{"compound": "amorphous HfO2 with 6.7 OH per nm²", "system": "reaction [C4H4N]* + HfCp(NMe2)3 → NMe2* + [C4H4N]Hf(C5H5)(NMe2)2 (HfCp(NMe2)3 = (cyclopentadienyl)tris(dimethylamido)hafnium) at a full inhibitor layer of pyrrole (bound by pyrrole + OH* → C4H4N* + H2O; 3.3 per nm²), less one molecule per cell,, 1.19 nm² cell, gas at 10 Pa", "method": "transition-state theory on optB88-vdW//r2SCAN+rVV10", "remark": "not checked against measurements; one patch of a glass that a learned potential made; with estimated vibrations", "Ea,des of the gaseous product at 250 °C (Arrhenius) [eV]": 1.37, "lg(k_des/s⁻¹) for gaseous product desorption, T = 250 °C": 7.2}